DFT results

Cu₂SiTeS₂ (Imm2), neutral missing Cu atom (VCu) | r2SCAN | change in total cell magnetization due to one vacancy 0.00 Bohr magnetons
wurtzite-stannite Cu2CdGeS4 (Pmn21), neutral S vacancy | r2SCAN+rVV10 | change in total cell magnetization due to one vacancy 0.00 Bohr magnetons
NaAsS₂ (R3̄), neutral missing S atom (VS) | r2SCAN | change in total cell magnetization due to one vacancy 0.00 Bohr magnetons
KAuTl (Pnma), neutral missing K atom (VK) | r2SCAN | change in total cell magnetization due to one vacancy 0.00 Bohr magnetons
Y₅ThN₆ (C2/m), neutral missing N atom (VN) | r2SCAN | change in total cell magnetization due to one vacancy 0.00 Bohr magnetons
Na₂Pt₃Sb (R3̄m), neutral missing Pt atom (VPt) | r2SCAN | change in total cell magnetization due to one vacancy 0.00 Bohr magnetons
LaAuBi₂ (P4/nmm), neutral missing Bi atom (VBi) | r2SCAN+rVV10 | change in total cell magnetization due to one vacancy 0.00 Bohr magnetons
BaPd₃Cu₂ (P6/mmm), neutral missing Ba atom (VBa) | r2SCAN | change in total cell magnetization due to one vacancy 0.00 Bohr magnetons
nickel(II) stannate (R3̄), neutral missing O atom (VO) | r2SCAN+U | change in total cell magnetization due to one vacancy 0.00 Bohr magnetons
NdZn₃As₃ (Ama2), neutral missing Zn atom (VZn) | r2SCAN (remark: 4f moments left out) | change in total cell magnetization due to one vacancy 0.00 Bohr magnetons
LaPdCd₂ (Cmcm), neutral missing La atom (VLa) | r2SCAN | change in total cell magnetization due to one vacancy 0.00 Bohr magnetons
clinoenstatite-type magnesium metagermanate, neutral missing O atom (VO) | HSE06 | change in total cell magnetization due to one vacancy 0.00 Bohr magnetons